Calculated properties

According to r2SCAN+U, the (100) face of beta-Sr2CrO4 (top layer O (out of SrO), then Sr, SrO2, Cr, O, O, Cr, SrO2, O, Sr, SrO, SrO, O, Cr, O, O and CrO, from the bulk band edges) has an electron affinity χ of 1.03 eV.